Computed values

Calculations on YHfFe4 in F-43m with DFT-PBEsol yield a formation energy from the elements of -0.2 eV per atom.
With rev-vdW-DF2, we obtain for BaCuGaP2 in I-4m2 a formation energy from the elements of -0.6 eV per atom.
With DFT-r2SCAN, we obtain for Ni3CoAl6 in P3m1 (remark: doubtful: it includes the strain energy of another functional's geometry) a formation energy from the elements of -0.6 eV per atom.
With DFT-PBEsol, we obtain for LuVGe4 in F222 a formation energy from the elements of -0.3 eV per atom.
Calculations on Ca8ZnSnO10 in R-3m with DFT-PBE yield a formation energy from the elements of -2.6 eV per atom.
With MACE-MPA-0 (machine-learned potential), we obtain for SiGe in R3m a formation energy from the elements of 0.0 eV per atom.
Measurements on SnSe (Pnma) find a formation enthalpy of -92 kJ/mol (298 K). With DFT (LDA), we obtain for SnSe in P63/mmc a formation energy from the elements of -0.3 eV per atom.
Calculations on GeSc4Te7 in P-3m1 with rev-vdW-DF2 yield a formation energy from the elements of -1.0 eV per atom.
Measurements on PbTiO3 (tetragonal, P4mm) find a formation enthalpy of -1145.2 kJ/mol (298 K). With DFT-r2SCAN, we obtain for PbTiO3 in R3m a formation energy from the elements of -2.6 eV per atom.
With DFT-PBE, we obtain for LuGa2AlO6 in Cm a formation energy from the elements of -2.5 eV per atom.
With WC, we obtain for NaTi2CSb in P4/mmm (remark: doubtful: it includes the strain energy of another functional's geometry) a formation energy from the elements of -0.2 eV per atom.
Calculations on In2AsAlN4 in I-42m with PET-MAD-S 1.6 (machine-learned potential) yield a formation energy from the elements of -0.1 eV per atom.
Calculations on PbSi2C3 in P3m1 with revTPSS yield a formation energy from the elements of 0.5 eV per atom.
With DFT (LDA), we obtain for AsGaY2N4 in Pm a formation energy from the elements of -1.0 eV per atom.
Calculations on NbMo3Se2Te6 in Imm2 with vdW-DF-cx (remark: doubtful: it includes the strain energy of another functional's geometry) yield a formation energy from the elements of -0.3 eV per atom.
With DFT-PBEsol, we obtain for Na2MgPb in P63/mmc a formation energy from the elements of -0.2 eV per atom.